{"formula": "fluorinated monoclinic HfO2(-111) surface with 18.3 F atoms per nm²", "case": "one impact of a neutral 15 eV Ar atom, incident along the normal, on a line that passes 1.14 Å from F 1.0 Å above the top and 1.30 Å from Hf 0.5 Å below the top, slab at 0 K", "xc": "RPBE on r2SCAN geometries", "remark": "not checked against measurements; one trajectory, not a mean; too near zero to tell its sign", "lasting change in total energy on going from the undisturbed target and free incident particle to the relaxed target plus any departed particles at rest [eV]": -0.17}
{"formula": "bimolecular gas-phase exchange NbF5 + SiH2Cl2 → NbClF4 + SiH2ClF", "xc": "ωB97M-V//ωB97X-D3(BJ)", "remark": "not checked against measurements", "activation enthalpy at 298 K relative to the separated reactants on the singlet surface [kJ mol⁻¹]": 38.0}
{"formula": "inward migration of Si at the Al3Ta(110) surface with Al termination", "case": "1.4 Si atoms/nm², from its most stable site on the surface to that 2.15 to 5 Å deep", "xc": "r2SCAN+rVV10 on rescaled rev-vdW-DF2 geometries", "remark": "not checked against measurements; metastable, as a structure with a displaced host atom lies lower; a lower minimum on the outer side makes the barrier from there higher; the saddle leads to a state with a displaced host atom", "overall activation energy (no ZPE) [eV]": 3.24}
{"formula": "orthorhombic antipolar Hf0.5Zr0.5O2 (space group No. 61, Pbca) containing gallium on 6.25% of its cation sites and charge-balancing oxygen vacancies on 1.56% of its O sites", "case": "ε_xx = ε_yy = -3% referred to the polar phase's (111) plane, this phase's own lowest-energy orientation, one SQS realization, Hf15Zr15Ga2O63", "xc": "r2SCAN+rVV10", "effective CN of Ga": 5.4, "mean interatomic distance from Ga to its bonded neighbors [Å]": 1.993, "effective CN of Hf": 6.8, "mean interatomic distance from Hf to its bonded neighbors [Å]": 2.112, "effective CN of Zr": 6.7, "mean interatomic distance from Zr to its bonded neighbors [Å]": 2.120}
{"formula": "Rh(111) with adsorbed cyclo-C(CHCH3)CHCHCHCH", "xc": "detailed balance with unit sticking on RPBE//rev-vdW-DF2", "remark": "the same calculation in rev-vdW-DF2 missed its lab check on binding energies", "common logarithm of the desorption rate coefficient k_des in s⁻¹ at 200 °C": 2.0, "common logarithm of the desorption rate coefficient k_des in s⁻¹ at 300 °C": 5.0, "common logarithm of the desorption rate coefficient k_des in s⁻¹ at 400 °C": 7.1}
{"formula": "Si42C10O64 model of amorphous silicon oxycarbide containing 9 at.% carbon and no hydrogen", "case": "reaction Si-O + H2 → Si-H + H-O of one molecule with one Si-O bond, precursor state, intact molecule beside a representative 1.61 Å bond in a 121° Si–O–Si bridge, target Si bound to 4 O, departing O to 2 Si", "xc": "r2SCAN+rVV10", "remark": "the glass is a bond-switching model", "distance of the departing oxygen atom from the attacked silicon atom [Å]": 1.61, "Si–H attack distance (target atom to the attacking atom of the molecule) [Å]": 3.43, "interatomic distance between the reacting molecule's attacking H and the migrating H [Å]": 0.75, "distance between the leaving-group oxygen and the transferring hydrogen [Å]": 3.18}
{"formula": "the reaction SiH2N(CH3)2* → N(CH3)2* + SiH2* on Si-terminated C49-TiSi2(021) (axes a < c < b)", "xc": "optB88-vdW//rev-vdW-DF2", "remark": "not checked against measurements", "reaction energy for separately adsorbed reactants and products [eV]": -0.32}
{"formula": "wurtzite CdSe", "case": "Y replacing Cd", "xc": "HSE06 + a hydrogenic model with r2SCAN's band mass", "remark": "spin-orbit coupling matters here, and is left out; this method missed its lab check", "(+/0) charge transition level above the VBM [eV]": 1.57, "(+/0) charge transition level below the CBM [eV]": 0.02}
{"formula": "gas-phase reaction Zr(MeCp)2Me(OMe) + NH3 → Zr(MeCp)2Me(NH2) + MeOH", "xc": "ωB97M(2)//ωB97M-V", "remark": "not checked against measurements; the saddle lies below the separated products; the barrier from the reactants' complex may be much higher", "ΔH^‡ at 298 K for one step, referenced to isolated reactants [kJ mol⁻¹]": 64.1}
{"formula": "wurtzite GaN", "sg": "P63mc", "case": "Fe on Ga's site next to interstitial N, charge -1, Cs symmetry, local vibrational mode: the highest of 3, mainly a stretch of N-N", "xc": "DFT-r2SCAN", "harmonic wavenumber ν̃ [cm^-1]": 1141, "harmonic LVM frequency (defect nitrogen as ¹⁵N instead of ¹⁴N) [cm^-1]": 1123, "harmonic wavenumber ν̃ with one nitrogen-14 atom 1.40 Å from the defect's nitrogen replaced by nitrogen-15 [cm^-1]": 1123}
{"formula": "gas-phase dissociation Hf(MeCp)Me(OMe)⁻ → Hf(MeCp)Me⁻ + OCH3", "xc": "ωB97M-V//ωB97X-D3(BJ)", "remark": "not checked against measurements; more diffuse functions might bind the anion more", "dissociation energy D_0 [eV]": 4.93}
{"formula": "amorphous Ga-Zn-O with Ga:Zn = 1:1", "case": "O atom (bonded to 2 Ga; to 2 Ga and 1 Zn without the defect; 3.57 Å from the defect) at interstitial H (charge -1; as a hydroxyl; nearest metals Ga at 2.3 Å, Zn at 2.5 Å, Zn at 2.8 Å, Zn at 2.9 Å and Zn at 3.0 Å)", "xc": "LAK on r2SCAN geometries", "remark": "such values missed their lab check; a learned potential made the glass; metals trap two of the electrons, and in HSE06 such forms are almost never as stable as charge +1; includes a lasting rearrangement of the glass", "¹⁷O quadrupolar coupling constant C_Q [MHz]": 4.11}
{"formula": "tBuOH adsorbed on Ir(111), with a quarter layer of O in fcc hollows (2×2)", "case": "not dissociated, surface concentration 0.98E14 cm-2", "xc": "vdW-DF2", "closest bonding distance of adsorbate O to surface Ir [Å]": 2.43}
{"formula": "amorphous indium gallium zinc oxide with an atomic ratio of In:Ga:Zn = 3:1:1", "case": "O atom (bonded to 3 In and 1 Zn; 2.54 Å from the defect) at an O vacancy holding two H (charge +2; as one H on metal and a hydroxyl; the missing O was bonded to 3 In; nearest metals In at 1.8 Å, In at 2.5 Å, In at 2.7 Å, Zn at 3.3 Å and In at 3.5 Å)", "xc": "LAK on r2SCAN geometries", "remark": "such values missed their lab check; a learned potential made the glass", "¹⁷O quadrupolar coupling constant C_Q [MHz]": 3.95}
{"formula": "the gas-phase reaction MoCp(allyl)(CO)2 + H2 → Mo(allyl)H(CO)2 + CpH", "xc": "ωB97M-V//PBE0-D3(BJ)", "remark": "not checked against measurements; the saddle lies below the separated products; oxidative addition wasn't searched", "ΔH^‡ at 298 K for one step, referenced to isolated reactants [kJ mol⁻¹]": 241.1, "Δ‡G (one step, 298 K, 1 bar, from separated reactants) [kJ mol⁻¹]": 272, "Δ‡G (one step, 500 K, 1 bar, from separated reactants) [kJ mol⁻¹]": 294, "Δ‡G (one step, 700 K, 1 bar, from separated reactants) [kJ mol⁻¹]": 317}
{"formula": "amorphous indium gallium zinc oxide with an atomic ratio of In:Ga:Zn = 2:1:3", "case": "O atom (neighbours Zn at 1.93 Å (which has 4 O), Zn at 2.01 Å (4 O), In at 2.13 Å (6 O), Zn at 2.14 Å (4 O); H at 2.17 Å; 2.17 Å from the defect) with the most spin in its sphere at interstitial H (charge 0; as H on metal; nearest metals Zn at 1.6 Å, Zn at 1.7 Å, Zn at 1.9 Å, Zn at 3.2 Å and Zn at 3.2 Å)", "xc": "DFT-r2SCAN", "remark": "a learned potential made the glass; the structure isn't a minimum in HSE06; this form is never the stable one in HSE06", "¹⁷O a_iso [MHz]": -52.0, "principal value of A(¹⁷O) with the smallest magnitude [MHz]": -24.0, "intermediate-magnitude principal value of the ¹⁷O hyperfine tensor [MHz]": -25.0, "principal ¹⁷O hyperfine coupling constant of largest magnitude [MHz]": -106}